r2SCAN+rVV10 run on TiO2 in the amorphous state, reaction Ti-O + HF → Ti-F + H-O of one molecule with one Ti-O bond, at one 1.88 Å bond picked for a low transition state, with the attacked Ti bonded to 6 O, and the leaving O to 3 Ti at angles of 94° and 131° to the bond (remark: a learned potential made the glass; other bonds change too; the attacked bond doesn't fully break) finished: ZPE correction to the reaction energy (from the gas-phase molecule and pristine glass) = 0.11 eV
PBEsol on r2SCAN geometries run on Si in Fd-3m, substitutional C on the Si site at the (111) intrinsic stacking fault, charge 0 (remark: not checked against measurements) finished: ΔE_seg (site adjacent to the fault plane, nearest position, negative = segregation favored) = 0.041 eV, E_seg at the most stable site near the fault, negative for binding = 0.000 eV
DFT-r2SCAN run on a-In–Ga–Zn–O with cation ratio In:Ga:Zn = 4:1:1, In atom (with a share of the trapped electrons; neighbours O at 2.15, 2.20, 2.26, 2.37 and 2.51 Å; nearest metal Ga at 2.81 Å; 1.71 Å from the defect) at an O vacancy holding one H (charge -1; as H on metal; the missing O was bonded to 3 In and 1 Zn; nearest metals Ga at 1.7 Å, In at 1.7 Å, In at 2.5 Å, In at 2.9 Å and Zn at 3.2 Å) (remark: such values missed their lab check, which had only other elements; a learned potential made the glass; metals trap two of the electrons, and in HSE06 such forms are almost never as stable as charge +1) finished: ¹¹⁵In quadrupolar coupling constant C_Q = -190 MHz, electric-field-gradient (EFG) asymmetry η = 0.32
LAK on r2SCAN geometries run on amorphous InGaZnO4 quenched at 270 K/ps, O atom (bonded to 2 In and 2 Zn; to 1 In and 2 Zn without the defect; 1.89 Å from the defect) at an O vacancy (charge 0; the missing O was bonded to 1 In, 1 Ga and 2 Zn; nearest metals Zn at 1.7 Å, Zn at 1.7 Å, Ga at 1.7 Å, In at 2.4 Å and In at 3.4 Å) (remark: such values missed their lab check; a learned potential made the glass; includes a lasting rearrangement of the glass) finished: electric quadrupole coupling constant C_Q of the O-17 nucleus = -1.90 MHz
LAK on r2SCAN geometries run on a-In–Ga–Zn–O with cation ratio In:Ga:Zn = 1:1:2, H atom (neighbours Zn at 1.75 Å (which has 5 O); nearest O at 2.28 and 2.49 Å) with the most spin in its sphere at interstitial H (charge 0; as H on metal; nearest metals Zn at 1.7 Å, Zn at 2.3 Å, In at 2.7 Å, Ga at 2.7 Å and Zn at 3.0 Å) (remark: a learned potential made the glass; this form is never the stable one in HSE06) finished: isotropic hyperfine constant A_iso of ¹H = 992 MHz, principal value of A(¹H) with the smallest magnitude = 989 MHz, intermediate-magnitude principal value of the ¹H hyperfine tensor = 992 MHz, largest-magnitude principal value of the ¹H hyperfine tensor = 994 MHz
r2SCAN+rVV10 run on hydroxylated rutile SnO2(110), with 4.7 terminal OH and 4.7 bridging OH per nm², after replacing 9.3 OH per nm² by Cl, removal of one surface atom as SnCl4(g), 1.29 nm² cell (remark: not checked against measurements; an upper bound; sensitive to the slab's thickness) finished: ΔE_rem (minimum over sites found, any ligands supplied by the surface) = 5.08 eV
ωB97X-D3(BJ) run on transition structure for Mo(HCOO)(OH)F2 formation by gas-phase addition of HCHO to MoO2F2, triplet path, step 2 of 2 finished: imaginary frequency magnitude = 2099 cm⁻¹, sum of Hirshfeld atomic charges Σq over the fragment from reactant 1 = -0.10 e, summed atomic spin populations Σρ_spin of the reactant 1 fragment = 1.27
DFT-PBEsol run on Hf0.5Zr0.5O2 (Pca2₁), (111) film at 0% biaxial strain, one quasi-random Hf16Zr16O64 cell, uniform polarization reversal with oxygen crossing the cation planes, through Pbcm (remark: not checked against measurements) finished: switching barrier Eb = 155.5 meV per formula unit, spontaneous polarization Ps (half the switched charge along c) = 66.9 μC/cm²
rev-vdW-DF2 run on formation of cyclo[CH2CH2CH2CH2CH]* and H* from cyclo[CH2CH2CH2CH2CH2]* on the Cu(111) facet (remark: not checked against measurements) finished: energy of reaction with all species adsorbed separately = 0.95 eV
DFT-r2SCAN run on amorphous oxide of Ga and Zn in the atomic ratio 1:1, O atom (bonded to 2 Ga and 1 Zn at 1.83 to 2.01 Å), defect-free, quenched sample 2 (remark: such values missed their lab check; a learned potential made the glass) finished: electric quadrupole coupling constant C_Q of the O-17 nucleus = 6.10 MHz, electric-field-gradient (EFG) asymmetry η = 0.72
r2SCAN+rVV10 run on unsupported 5-cation-layer ZrO2 (101) slab cleaved from the tetragonal P42/nmc phase, indexed on a 3.6 × 3.6 × 5.2 Å cell, with 1 HCl taken up on each face per 45 Å² cell (remark: not checked against measurements) finished: mean nearest-neighbor cation–anion distance in cation layer 1 from the surface (two-face average) = 2.157 Å, mean nearest-neighbor cation–anion distance in cation layer 2 from the surface (two-face average) = 2.159 Å, mean nearest-neighbor cation–anion distance in cation layer 3 from the surface (two-face average) = 2.161 Å
transition-state theory on r2SCAN+rVV10 run on OH-terminated amorphous HfO2 (6.7 OH nm⁻²), reaction [CHO2]* + HfCl4 → Cl* + [CHO2]HfCl3* at a full inhibitor layer of HCOOH (bound by HCOOH + OH* → CHO2* + H2O; 6.7 per nm²), less one molecule per cell,, 1.19 nm² cell, gas at 10 Pa (remark: not checked against measurements; from a constrained structure, not a true saddle; one patch of a glass that a learned potential made; with estimated vibrations) finished: log10 of the attempt frequency for reaction from the adsorbed state in s⁻¹ at 250 °C = 13.1, log10 of the rate constant from the adsorbed state in s⁻¹ at 250 °C = 9.8
r2SCAN-D4/SMD//B3LYP-D4 with no outer waters run on the aqueous conversion of [Ti(C2H7O7P2)(OH)(H2O)3]²⁺ (octahedral, singlet, ligand bound by 2 phosphoryl O, protonated at alcohol O and phosphoryl O ×3) to [Ti(C2H8O7P2)(OH)2(H2O)2]²⁺ (octahedral, singlet, ligand bound by 2 phosphoryl O, protonated at alcohol O and phosphoryl O ×4), balanced by liquid water; ligand, in any protonation state: 1-hydroxyethane-1,1-diphosphonate (remark: not checked against measurements) finished: standard Gibbs free energy change at 25 °C = 10.9 kJ mol⁻¹
LAK on r2SCAN geometries run on amorphous In-Ga-Zn oxide (In:Ga:Zn = 2:1:2), Zn atom (bonded to 5 O; 3.90 Å from the defect) at an O vacancy (charge 0; the missing O was bonded to 1 In, 1 Ga and 1 Zn; nearest metals Ga at 1.6 Å, Zn at 1.6 Å, In at 2.0 Å, In at 3.5 Å and Ga at 3.6 Å) (remark: such values missed their lab check; a learned potential made the glass; the sign means little, as η is near 1) finished: ⁶⁷Zn quadrupole coupling constant (C_Q) = 5.4 MHz
ωB97M-V/C-PCM//B3LYP-D4 run on wet-etch reaction in which aqueous HF2⁻ breaks the Si-Si bond of silicon modeled as a SiH2(OH)-Si(SiH3)3 cluster, 3 further explicit waters, etchant at 1 mol/L, associative path (remark: this method missed its lab check; the change with temperature is unreliable) finished: log10 of the reaction rate per bond in 1/s from the Eyring equation at 80 °C with 1 M etchant = 3.8
ωB97M-V//ωB97X-D3(BJ) run on gaseous B(NH3), name: ammineboron (remark: not checked against measurements) finished: vertical detachment energy (VDE) of the anion as a loosely bound fragment complex = 2.08 eV
ωB97X-D3(BJ) run on the gas-phase oxidative addition MoHCp(CO)2 + NH3 → MoH2(NH2)Cp(CO)2 finished: singlet TS entropy relative to isolated reactants (T = 298 K, p = 1 bar) = -155.5 J/(mol K), ZPE correction to the singlet barrier height measured from the isolated reactants = -2.6 kJ mol⁻¹
r2SCAN-D4//ωB97X-D3(BJ) run on electron ionization of gaseous AsO with loss of a neutral oxygen atom to leave As⁺ + 2e⁻ (remark: not checked against measurements; an atom's spin-orbit lowering may be too small) finished: reaction threshold energy from thermochemistry at 0 K = 14.93 eV
r2SCAN ΔSCF on r2SCAN+rVV10 geometries run on clean Ru(0001) surface, C atom (bonded to N and 2 C) of intact adsorbed aniline, coverage 0.99 per nm² (remark: not checked against measurements) finished: core-level C 1s binding-energy shift (relative to C bonded to N and 2 C in gaseous aniline, after adding the adsorbate-free surface's work function) = -0.38 eV, initial-state part of the C 1s shift (relative to C bonded to N and 2 C in gaseous aniline, after adding the adsorbate-free surface's work function) = 2.86 eV, final-state (screening) part of the C 1s shift (relative to C bonded to N and 2 C in gaseous aniline, after adding the adsorbate-free surface's work function) = -3.24 eV
r2SCAN+rVV10 on rescaled rev-vdW-DF2 geometries run on adatom of chlorine on the Al3Sc(111) surface terminated by a mixed aluminum–scandium layer, 1.1 Cl atoms/nm², most stable site (remark: the same calculation in rev-vdW-DF2 missed its lab check on pure metals) finished: adsorption energy (Cl taken from gaseous HCl minus ½ H2, negative if exothermic) = -1.72 eV
HSE06-D3(BJ)//r2SCAN+rVV10 with a CCSD(T) cluster correction run on hydroxylated (0001) surface of α-quartz SiO2 with 9.7 geminal Si-OH groups per nm², etch step (*O)SiF3 + HCl(g) + H2O(g) → *OH + H2O(g) + SiClF3(g) (HCl breaking the last Si-O back bond, with H2O as the proton's relay; once the site has reacted with 1 HF), 1.44 nm² cell (remark: r2SCAN+rVV10 missed its lab check on barriers; a proton is already shared or passed in the adsorbed state) finished: E_act (adsorbed reactants → TS) = 1.35 eV
B3LYP-D4/C-PCM run on second transition state in the aqueous cleavage of the Ti-O bond of Ti(OH)3-OSi(OH)3 (a cluster model of a silicate of Ti) by H2O2 (keeping its O-O bond), 3 further explicit waters, etchant at 1 mol/L, a path on which the metal first binds the new group; at this point: Ti-O breaks finished: d(Ti–O) for the bond to the leaving group = 3.059 Å, imaginary frequency magnitude = 60 cm⁻¹
r2SCAN+rVV10 run on rhombohedral MoS2, point defect Ta(i) (remark: this charge state isn't settled) finished: nearest-neighbour Ta–S distance, charge state +2 = 2.38 Å
ωB97M-V//ωB97X-D3(BJ) run on gaseous IrO2(OH)2⁻, singlet, anion of: dihydroxodioxoiridium finished: Eel(S = 1) − Eel(S = 0) = 0.19 eV